First-principles data

When an O atom (bonded to 1 In, 1 Ga and 2 Zn at 1.91 to 2.18 Å) in melt-quenched amorphous InGaZnO₄ (quench rate 270 K/ps) (pristine, quenched model 7) is calculated with HSE06 on r²SCAN geometries (remark: such values missed their lab check; a learned potential made the glass), the ¹⁷O quadrupolar coupling constant C_Q is 2.23 MHz.